First-principles data

Within r2SCAN, monoclinic NbAs2 (C2/m, No. 12) is found to have an αs (opaque sample) of 52 %, a daylight transmission at 10 nm thickness of 20 %, a hyperbolic bandwidth of 0.00 eV and a mean imaginary dielectric constant ε₂ due to interband transitions at wavelengths of 800 to 2500 nm of 15.